* ordered Ba0.875Ca0.125 (Fm-3m, cubic), lithium replacing calcium (LiCa), 1 in every 4 substituted: DFT-HSE06 density of electronic states g(E) within roughly 0.4 eV on either side of the Fermi level 1.376 states/eV per atom
* yttrium nickelate (Pnma, orthorhombic): DFT-r2SCAN density of electronic states g(E) within roughly 0.4 eV on either side of the Fermi level 0.127 states/eV per atom, DOS spin polarization near E_F 98.81 %, maximum local spin moment 0.966 Bohr magnetons [measured: YNiO3 (monoclinic perovskite, P21/c): ordered moment 0.7 μB (for Ni, Ni4+ site of charge-disproportionated structure)]